compound  space group  method  mixing enthalpy with respect to Pmmm PdNiAuIn and Pmmm PdNiCuIn [meV/atom]
Pd3Ni3CuAu2In3  No. 2  DFT-HSE06  7.250